When a (110) film of Fe1 Ti1 (approximately 8 Å thick, with Co on the outermost Fe sites) is calculated with DFT (r2SCAN), the density of states N(E) averaged over approximately EF ± 0.2 eV is 0.500 states/eV per atom.
When Li4GeSiS6 [Cm] is calculated with MACE-MPA-0 (machine-learned potential), the compression modulus is 33 GPa.
When RbBS3 [P21/c] is calculated with DFT-PBEsol, the computed band gap is 2.2 eV.
When a (110)-oriented surface of Se4 Sn1 Ti1 [Imma, orthorhombic] (film thickness 5.2 Å) is calculated with DFT-PBEsol, the average nearest-neighbour interatomic distance is 2.483 Å, the distance between the top and bottom atomic planes of the slab is 3.575 Å and the shortest interatomic distance is 2.388 Å.
We ran MACE-MPA-0+D3(BJ) (machine-learned potential) on a neutral Sc-on-In antisite in Sc3InN4 [I4/mmm] (32-atom cell, from the pure elements) and found that its formation energy is -4.7 eV.
When a Ta-on-Nb substitution (next to 4 C and 1 N) in C1 Cr2 N1 Nb2 [P4mm, tetragonal] (1 of 8 replaced) is calculated with DFT (r2SCAN), the cell parameter a is 3.047 Å, the lattice parameter c is 7.290 Å, the average distance from the dopant site to its 5 nearest neighbors is 2.181 Å and the change in average atomic volume is -0.071 %.
When a (010)-oriented surface of As1 Ga3 P2 [Imm2, orthorhombic] (film thickness 17.5 Å) is calculated with DFT-PBEsol, the VBM depth below vacuum is 5.1 eV.
When a (112̄0)-oriented surface of Al1 B1 N2 [R3m, rhombohedral] (film thickness 4.3 Å) is calculated with DFT-PBE, the electron affinity (EA) is 3.9 eV.
We ran DFT-PBE on B4 Nb1 Zr1 [Immm, orthorhombic] and found that its density of states N(E) averaged over approximately EF ± 0.4 eV is 0.252 states/eV per atom and its enthalpy of mixing ΔH_mix from the P6/mmm end members ZrB₂ and NbB₂ is -0.775 meV/atom.
When the (11-20) surface of SrAs2O6 [P-31m] (7.4 Å film) is calculated with DFT-PBEsol, the average nearest-neighbour interatomic distance is 1.867 Å, the distance between the top and bottom atomic planes of the slab is 6.946 Å and the shortest interatomic distance is 1.680 Å.
When a (100)-oriented surface of Al1 Ga1 Sb2 [P4̄m2, tetragonal] (film thickness 6.5 Å) is calculated with PET-OMAD-S+D3(BJ) (machine-learned potential), the surface energy per unit area is 0.8 J m⁻².
We ran DFT (LDA) on Eu1 S1 [Fm3̄m, cubic] and found that its ⟨vF⟩ is 1.573 10⁵ m/s and its maximum local spin moment is 6.698 μ_B.